DFT results

1. BaAl<sub>2</sub>Te<sub>4</sub> (P4/nbm, No. 125), (100) surface, film thickness 8.4 Å: HSE06 calculated lowest direct bandgap 2.941 eV